First-principles data

At the SevenNet-l3i5 (machine-learned potential) level, BaSrI$_3$Cl in #160 (remark: doubtful: the cell and its end members may not have kept one structure) shows an energy of mixing from BaSrCl4 and BaSrI4 in the R-3m structure of 50.82 meV/atom. At the PBEsol level, BaSrI2Cl2 in R3m (remark: doubtful: the cell and its end members may not have kept one structure) shows an energy of mixing from BaSrCl4 and BaSrI4 in the R-3m structure of 82.71 meV/atom. According to PBEsol, BaSrICl3 in R3m (remark: doubtful: the cell and its end members may not have kept one structure) has an energy of mixing from BaSrCl4 and BaSrI4 in the R-3m structure of 17.25 meV/atom.